{"compound": "(di-sec-butylamino)silane adsorbed on bare Cu(111)", "system": "coverage 1.14 per nm², intact", "method": "vdW-DF2", "remark": "the same calculation in r2SCAN+rVV10 missed its lab check", "E_ads (negative for stable adsorption) [eV]": -0.67}
{"compound": "bilayer of WSSe (S-W-Se from the bottom) in AbA AbA stacking", "system": "sites lettered from the bottom, anions in capitals", "method": "r2SCAN+rVV10", "remark": "not checked against measurements", "stacking energy relative to AbA BcB [meV per unit cell]": 69.83, "interlayer gap Δz between the interfacial atomic planes [Å]": 3.790, "ΔV (top vacuum − bottom vacuum) [mV]": 1389.4}
{"compound": "bare Ru(0001)", "system": "reaction HfI4 → HfI3* + I* at a full inhibitor layer of acetic acid (bound by AcOH → C2H3O2* + ½ H2; 7.6 per nm²), 1.57 nm² cell", "method": "optB88-vdW//r2SCAN+rVV10", "remark": "not checked against measurements; the inhibitors move aside, over an unknown barrier", "E(adsorbed products) − E(separated reactants) [eV]": -1.08}
{"compound": "hexagonal Rh3 W1", "space_group": "P6₃/mmc, No. 194", "method": "PBEsol", "unit-cell parameter a [Å]": 5.4398, "c [Å]": 4.3276, "lab value": "a = 5.453, c = 4.35 Å (ε', D019 Ni3Sn-type)"}
{"compound": "orthorhombic Ge1 Nb1 Pt1", "space_group": "Pnma, No. 62", "system": "r2SCAN structure, axes b < a < c", "method": "r2SCAN + Boltzmann transport with a constant mean free path", "remark": "not checked against measurements", "orbital contribution to the transverse MR ratio (3-axis avg., B·λ = 100 T·nm) [%]": 2.7, "orbital contribution to the transverse MR ratio (3-axis avg., B·λ = 1000 T·nm) [%]": 76, "longitudinal Lorentz-force magnetoresistance Δρ/ρ0 (three-axis mean, B × mean free path = 100 T nm) [%]": 1.8, "longitudinal Lorentz-force magnetoresistance Δρ/ρ0 (three-axis mean, B × mean free path = 1000 T nm) [%]": 38}
{"compound": "a-Si₃N₄ with an areal density of 4.3 per nm² for NH₂ and 4.3 per nm² for NH", "system": "reaction N-H* + Mo(MeCp)(CO)2(NO) → N-Mo(CO)2(NO)* + MeCpH (Mo(MeCp)(CO)2(NO) = dicarbonyl(methylcyclopentadienyl)(nitrosyl)molybdenum) at a full inhibitor layer of acetylacetone (enol) (bound by Hacac + NH2* → C5H7O2* + NH3; 3.4 per nm²), less one molecule per cell,, 1.16 nm² cell", "method": "r2SCAN+rVV10", "remark": "an unconfirmed saddle; one patch of a glass that a learned potential made; the slab has a lower form", "H–C distance of the forming or breaking bond in the activated complex [Å]": 1.38, "Mo–N distance of the forming or breaking bond in the activated complex [Å]": 2.21, "N–H distance of the forming or breaking bond in the activated complex [Å]": 1.40, "d(Mo–C)_TS, shortest of 5 reacting pairs [Å]": 2.47, "rTS(Mo–C), longest of 5 reacting contacts [Å]": 3.90}
{"compound": "surface reaction Al(CH₂CHCH₂)(CH₃)_ads → Al(CH₂CHCH₂)_ads + CH₃_ads at the Al/Ni-terminated (110) surface of NiAl", "method": "r2SCAN+rVV10//rev-vdW-DF2", "remark": "the same calculation in rev-vdW-DF2 missed its lab check", "Ea from the adsorbed reactant [eV]": 0.65}
{"compound": "c-BP", "system": "lanthanum substituting for boron, neutral, La relaxed off the site", "method": "HSE06", "remark": "from a small supercell, whose images affect the defect strongly; rough, as an atom is too loosely held to be harmonic; the force constants are rough", "La self-force constant along the softest principal axis [eV/Å²]": 9.4, "middle eigenvalue of the on-site force-constant matrix of La [eV/Å²]": 20.4, "on-site force constant of La along the stiffest direction [eV/Å²]": 23.0}
{"compound": "monoclinic ZrO2", "space_group": "P21/c", "system": "C on O's site next to a vacancy of O, charge 0, on the O site with 3 Zr at 2.05 to 2.16 Å and the O site with 4 Zr at 2.15 to 2.27 Å", "method": "r2SCAN", "Zr Bader charge averaged over 2 atoms located 1.9 Å from the center of the defect [e]": 2.45, "Bader charge of one Zr atom 2.7 Å from the defect center [e]": 2.56, "Bader charge of one O atom 2.7 Å from the defect center [e]": -1.35, "Bader charge of one O atom 2.8 Å from the defect center [e]": -1.31, "O Bader charge averaged over 3 atoms located 2.9 Å from the center of the defect [e]": -1.34, "O Bader charge averaged over 2 atoms located 3.1 Å from the center of the defect [e]": -1.33}
{"compound": "isolated N⁰–Br⁰ atom pair", "system": "lowest electronic state found, relative to the separate atoms", "method": "scalar-relativistic PBE0", "remark": "not checked against measurements", "pair interaction energy at an interatomic distance of 0.9 Å [eV]": 66.67, "pair interaction energy at an interatomic distance of 1 Å [eV]": 37.86, "pair interaction energy at an interatomic distance of 1.1 Å [eV]": 20.46, "pair interaction energy at an interatomic distance of 1.2 Å [eV]": 10.14, "pair interaction energy at an interatomic distance of 1.3 Å [eV]": 4.128, "pair interaction energy at an interatomic distance of 1.4 Å [eV]": 0.704}
{"compound": "alpha-quartz SiO₂", "system": "gadolinium substituting for silicon", "method": "DD-RSH-CAM", "shortest Gd–O separation, defect charge -1 [Å]": 2.09, "Δr(Gd) from the lattice site, q = -1 [Å]": 0.30}
{"compound": "gas-phase ion-pair formation e⁻ + SiH3CH2SiH2Me → SiH3CH2SiH2⁺ (rearranged) + CH3⁻ + e⁻", "system": "parent molecule: 1,3-disilabutane", "method": "r2SCAN-D4//ωB97X-D3(BJ)", "remark": "not checked against measurements", "thermodynamic energy threshold E_thr at 0 K [eV]": 10.32}